Calculated properties

compound; symmetry; system; theory; remark; result
CdSnP2; R3m; -; AM05; -; density of states within about 0.2 eV of the Fermi level 0.130 states/eV per atom
NbWO₄; Cmmm; -0.8% uniaxial strain parallel to [100]; PBEsol; doubtful: the average over energy may be far from the value at the Fermi level itself, and can even change the other way; density of states within about 0.2 eV of the Fermi level 0.473 states/eV per atom
Y₂PdInGe₄; P4/mmm; same cell size and shape as Y₂PdInSn₄; PBE+SOC; -; density of states within about 0.2 eV of the Fermi level 0.556 states/eV per atom
Li₂AuSb; F-43m; +1.6% uniaxial strain parallel to [111]; revPBE; -; density of states within about 0.2 eV of the Fermi level 0.075 states/eV per atom
Pb₃HgVP₄; P-43m; P = 4 GPa; PBEsol; doubtful; density of states within about 0.2 eV of the Fermi level 0.479 states/eV per atom
cubic Laves phase lanthanum dialuminide; -; P = 3 GPa; revPBE; -; density of states within about 0.2 eV of the Fermi level 0.595 states/eV per atom
Ti₂NbMoN₄; P3m1; -; PBE; -; density of states within about 0.2 eV of the Fermi level 0.648 states/eV per atom
TiGe; P63/mmc; -; r2SCAN; -; density of states within about 0.2 eV of the Fermi level 0.286 states/eV per atom
Mg2LaTaO6; P4/mmm; -; rev-vdW-DF2; -; density of states within about 0.2 eV of the Fermi level 0.203 states/eV per atom
Ti2MoCN2; Imm2; -; PBE; -; density of states within about 0.2 eV of the Fermi level 0.419 states/eV per atom
NiSn₃P₄; I-42m; P = 4 GPa; PBE; doubtful; density of states within about 0.2 eV of the Fermi level 0.066 states/eV per atom
Hf₂SnSe₆; Immm; P = 4 GPa; LDA; -; density of states within about 0.2 eV of the Fermi level 0.404 states/eV per atom
monoclinic titanium monoxide; -; under biaxial strain of -1% in the (001) plane; r2SCAN; doubtful; density of states within about 0.2 eV of the Fermi level 0.240 states/eV per atom
VW; Cmmm; under biaxial strain of -1.5% in the (001) plane; PBEsol; -; "density of states within about 0.2 eV of the Fermi level 0.905 states/eV per atom; mean Fermi velocity 4.899 10⁵ m/s"
V2H; C222; -2.4% biaxial strain in the (100) plane; PBEsol; -; "density of states within about 0.2 eV of the Fermi level 0.649 states/eV per atom; mean Fermi velocity 3.308 10⁵ m/s"
ScTiN₂; Pmmn; +1% uniaxial strain parallel to [010]; LDA; -; density of states within about 0.2 eV of the Fermi level 0.306 states/eV per atom
Li₄CaMgSn₂; R-3m; -; PBE; -; density of states within about 0.2 eV of the Fermi level 0.144 states/eV per atom
CaNi₂P₂; I4/mmm; uniaxial ε_[001] = +3.6%, ε⊥ = 0; PBEsol; -; "density of states within about 0.2 eV of the Fermi level 0.472 states/eV per atom; energy relative to the unstrained cell 11.90 meV/atom; uniaxial stress, positive in tension 7.326 GPa"
TaSnS₃Se; P3m1; -; PBEsol; -; density of states within about 0.2 eV of the Fermi level 0.353 states/eV per atom
RuCo₂Si₃; P4/mmm; -; PBE; -; density of states within about 0.2 eV of the Fermi level 0.514 states/eV per atom
B1 titanium carbide; -; -; LDA (VWN); -; "density of states within about 0.2 eV of the Fermi level 0.155 states/eV per atom; mean Fermi velocity 5.521 10⁵ m/s"
WHfS₂Se₂; P-6m2; -; PBE; -; density of states within about 0.2 eV of the Fermi level 0.155 states/eV per atom
TiMoSe4; -; sheet, on the lattice of WMoSe4; PBEsol; -; density of states within about 0.2 eV of the Fermi level 0.571 states/eV per atom
SiC; P3m1; at 1 GPa; GFN1-xTB (tight binding); doubtful: it relaxed to a cell whose proportions differ from the given one's by over 8%; density of states within about 0.2 eV of the Fermi level 0.203 states/eV per atom